First-principles data

With PET-OMat-S (machine-learned potential), we obtain for monoclinic Au9Pt2Ni [C2/m] (+3% biaxial strain in the (001) plane) a strain energy per atom of 10.69 meV/atom and a ⟨σ∥⟩ (tension positive) of 3.022 GPa. With HSE03, we obtain for tetragonal Al2La4O [I4/mmm] a density of states N(E) averaged over approximately EF ± 0.2 eV of 0.609 states/eV per atom. Calculations on monoclinic Ag3SbTe4 [C2/m] with MACE-MPA-0 (machine-learned potential) yield a G_VRH of 10.35 GPa, a Young's modulus E in the Hill approximation of 28.56 GPa, a Poisson's ratio νH in the Hill approximation of 0.379, a longitudinal sound speed in the polycrystalline material of 2.714 km/s, a S-wave velocity of the polycrystalline material of 1.197 km/s and a θD from elastic constants of 133.3 K. With SevenNet-l3i5 (machine-learned potential), we obtain for hexagonal Al3RhTa2 [P6_3/mmc] a lowest zone-center optical phonon frequency (negative if imaginary) of 64.31 cm-1. With GGA-PBEsol, we obtain for tetragonal Ni3Fe2 [I4/mmm] a magnetization M of 1.39 μB per atom. Experiment gives Fe0.4Ni0.6 (alloy, Fm-3m) a saturation moment per atom of 1.45 μB. Calculations on cubic HgZn3Se4 [P-43m] with HSE06 yield a computed electronic band gap of 1.63 eV. Calculations on Pb2SnZnSe4 [Pm] with GGA-PBEsol yield a computed electronic band gap of 0.87 eV. Calculations on rhombohedral AlCdAsTe [R3m] with mBEEF yield a formation energy of -0.48 eV/atom. Calculations on Pt2ZrS3Se3 [P3m1] (at 2 GPa) with optB88-vdW yield a cell volume per atom of 21.0 A^3/atom. Calculations on tetragonal GaHg3Sr [I4mm] (+0.75% uniaxial strain along [100]) with GGA-PBEsol yield a cell volume per atom of 24.7 A^3/atom. Calculations on cubic RuCr [Pm-3m] with PET-OMat-S (machine-learned potential) yield a cell volume per atom of 13.4 A^3/atom. Calculations on CsSrH2F [P4/mmm] (+3% biaxial strain in the (001) plane) with GGA-PBEsol yield a strain energy per atom of 5.160 meV/atom and a ⟨σ∥⟩ (tension positive) of 1.348 GPa. With Stillinger-Weber (force field), we obtain for rhombohedral Hg3ZnS4 [R3m] a G_VRH of 26.66 GPa, a Young's modulus E in the Hill approximation of 71.85 GPa, a C11 of 118.2 GPa, a C12 of 59.72 GPa, a C13 of 57.44 GPa and a C33 of 122.3 GPa. With SCAN, we obtain for cubic AuBa2As [Fm-3m] (remark: doubtful: it includes the strain energy of another functional's geometry) a formation energy of -1.13 eV/atom. With SevenNet-0 (machine-learned potential), we obtain for tetragonal CuIr2Nb [P4/mmm] (remark: without LO-TO splitting) a highest phonon wavenumber at q = 0 (without LO–TO splitting) of 161 cm-1. With GGA-PBEsol, we obtain for rhombohedral ZnMgSe2 [R-3m] (-1% biaxial strain in the (0001) plane) a strain along the (0001) plane normal of 0.650 %. With GGA-PBEsol, we obtain for CsLi2ScBr6 [R-3] a G_VRH of 7.03 GPa, a Young's modulus E in the Hill approximation of 18.00 GPa, a C11 of 30.10 GPa, a C12 of 9.27 GPa and a C13 of 6.01 GPa. Calculations on tetragonal AlGa2BAs4 [P-42m] with GFN1-xTB (tight binding) yield a cell volume per atom of 20.4 A^3/atom. With PET-OMat-S (machine-learned potential), we obtain for trigonal SnGe3Te4 [P3m1] (remark: doubtful: it includes the strain energy of another functional's geometry) a formation energy of -0.09 eV/atom. With r²SCAN, we obtain for rhombohedral Zn4NiY [R3m] a density of states N(E) averaged over approximately EF ± 0.2 eV of 0.513 states/eV per atom. Calculations on tetragonal ZnRh2TiLa [I-4m2] with OFR2 yield a cell volume per atom of 18.6 A^3/atom. With HSE06, we obtain for tetragonal HfPS [P4/nmm] (remark: doubtful: it includes the strain energy of another functional's geometry) a formation energy of -1.28 eV/atom. With GFN1-xTB (tight binding), we obtain for trigonal SiGe [P3m1] (+1.5% biaxial strain in the (0001) plane) a cell volume per atom of 23.7 A^3/atom. With LDA, we obtain for B3 MgSe a G_VRH of 15.53 GPa, a Young's modulus E in the Hill approximation of 42.31 GPa, a C11 of 62.53 GPa, a C12 of 45.56 GPa, a C44 of 23.25 GPa and a Poisson's ratio νH in the Hill approximation of 0.362.